DFT results

With r²SCAN50, we obtain for ordered In0.8Ga0.2P0.6As0.4 (Imm2) an optical absorption threshold at 10 per micron of 3.930 eV, an optical reflectivity at a wavelength of 589 nm of 21.83 %, an index of refraction at 589 nm of 2.754, a k (589 nm) of 0.000, an index of refraction at 193 nm of 3.784 and a k (193 nm) of 1.632.